Within RPBE on rescaled r2SCAN geometries, the pair formed by an off-center S_Al substitutional defect and an interstitial H atom in Al (Fm-3m, no. 225) (108-site supercell, 4.40 Å apart, sharing 1 host neighbour, H beside 4 Al, S beside 4 Al) (remark: not checked against measurements; takes r2SCAN's k-mesh correction, which is too large for this functional; may include binding to the vacancy beside S) is found to have a binding energy of the complex (positive if association is favoured) of 0.003 eV.
Within DFT (r2SCAN), an O atom (bonded to 1 In, 1 Ga and 2 Zn; 2.52 Å from the defect) at an O vacancy holding two H (charge +2; as one H on metal and a hydroxyl; the missing O was bonded to 3 In and 1 Ga; nearest metals Ga at 1.8 Å, In at 2.3 Å, In at 2.3 Å, In at 2.3 Å and In at 3.5 Å) in amorphous In-Ga-Zn oxide (In:Ga:Zn = 5:1:3) (remark: not checked against measurements; a learned potential made the glass; without the cell's charged background, about 0.2 eV higher per unit of positive charge; with the core hole its sign may differ) is found to have an O 1s binding energy shift without final-state effects, relative to the O average in the defect-free film of 0.29 eV and an O 1s BE shift (initial state only, same atom, defective minus pristine) of 0.38 eV.
The band of the Al-O stretch of OH bonded to two Al (mixed with the bend of OH bonded to two Al; motion of the slab's own bonds; the higher in wavenumber of 2 such; one mode per cell) at the reacting site after the step O-H* + MoOCl4 → O-MoOCl3* + HCl on hydroxylated α-Al2O3(0001), with 15.3 bridging OH per nm² (1.4 nm² cell) was studied in DFT-PBEsol (remark: not checked against measurements; the product may have lower forms; less sure, as it couples to atoms that were held), where its IR band intensity per simulation cell (electric field along the surface normal) equals 3.7 km/mol.
Within rev-vdW-DF2, RuO(acac)(ad) → Ru(acac)(ad) + O(ad) on ruthenium (0001) (acac: acetylacetonate) (remark: this method puts whole depositions too far uphill) is found to have a reaction energy relative to isolated adsorbed species, without coadsorbate interactions of -0.23 eV.
the gas-phase dissociation InMe3(NH3)⁺ → InMe2(NH3) + CH3⁺ was studied in ωB97M-V//ωB97X-D3(BJ) (remark: not checked against measurements), where its dissociation energy D_0 equals 5.11 eV.
Within rev-vdW-DF2//r2SCAN+rVV10, tetrakis(dimethylamido)hafnium adsorbed on a full inhibitor layer of acetylacetone (enol) (bound by Hacac + OH* → C5H7O2* + H2O; 3.3 per nm²) on amorphous HfO2 surface with an OH density of 6.7 nm⁻² (1.19 nm² cell) (remark: not checked against measurements; one patch of a glass that a learned potential made) is found to have an E_ads of the molecule (negative = bound) of -0.64 eV.
Within hybrid DFT (HSE06), an As atom (bonded to 1 H at 1.52 Å, 2 Ga at 2.44 to 2.48 Å and 1 Al at 2.79 Å; 1.0 Å into the GaAs from the interface) in a stack of As-terminated GaAs(001)/Al2O3 heterostructure (remark: one small model of the interface) is found to have a net charge on As from ground-state IAO population analysis of -0.13 e.
Within a collision-limit estimate on PBE0-D3(BJ), the gas-phase reaction SePhCl → SeCl + Ph (remark: not checked against measurements) is found to have a log10 of the upper limit to the high-pressure-limit rate constant (s⁻¹) at 200 °C of -14.9, a log10 of the upper limit to the high-pressure-limit rate constant (s⁻¹) at 300 °C of -9.2 and a log10 of the upper limit to the high-pressure-limit rate constant (s⁻¹) at 400 °C of -5.1.